Calculated properties

1. amorphous InGaZnO4 of low density (5.53 g/cm³), Ga atom (bonded to 4 O at 1.80 to 1.89 Å) (the higher in coupling of 2 such), defect-free, quenched sample 5: HSE06 on r2SCAN geometries (remark: such values missed their lab check; a learned potential made the glass) quadrupole coupling C_Q of ⁷¹Ga 25.6 MHz
2. α-quartz SiO2 in P3221, C on O's site, net spin 1 μB at charge +1 and 2 μB at charge 0, in a metastable form at charge 0: HISS (remark: one charge is never the lowest (negative U); one vibration describes it poorly; from an extrapolated curve; such barriers missed their lab check, and real ones can be far lower) classical capture barrier from the configuration-coordinate curves (electron capture at charge +1) 0.00 eV, Marcus capture barrier (electron capture at charge +1) 0.01 eV, Marcus capture barrier (hole capture at charge 0) 0.61 eV
3. monoclinic hafnium dioxide, C on the O site, charge -1, spin 1/2, on the O site with 4 Hf at a mean 2.20 Å, about C1 symmetry, nucleus: Hf with 6 O at 2.04 to 2.27 Å and 1 C at 2.27 Å, 2.27 Å from the atom with the most spin: HSE06 (remark: this charge is never the stable one; the isotropic part lacks core polarization) isotropic ¹⁷⁷Hf hyperfine coupling a 138 MHz, axial ¹⁷⁷Hf hyperfine coupling b (A∥ = a + 2b) 18.1 MHz
4. Ru (0001), bare, reaction C6H13S* + H2 → HexSH + H* at a full inhibitor layer of hexanethiol (bound by HexSH → C6H13S* + ½ H2; 5.7 per nm²), lateral cell area: 1.57 nm²: optB88-vdW//r2SCAN+rVV10 (remark: r2SCAN+rVV10 missed its lab check on layers' densities and losses; a higher saddle may lie on the way; a lower path may exist) transition-state energy (relative to the separated reactants) 1.06 eV, largest barrier from a minimum on the path itself 0.98 eV
5. Si(100)-(2×1), with one H on each dimer atom, recoil ejection of SiH from the surface, kick 25° from the outward normal at a random open azimuth to the group SiH as a whole, which has 3 Si-Si bonds to the surface and whose Si lies 1.39 Å below the highest atom, 1.18 nm² cell at 0 K: PBEsol on r2SCAN geometries (remark: the same calculation in r2SCAN missed its lab check on differences between elements' cohesive energies) frozen-atom removal energy (to take neutral SiH far away with every atom frozen) 7.16 eV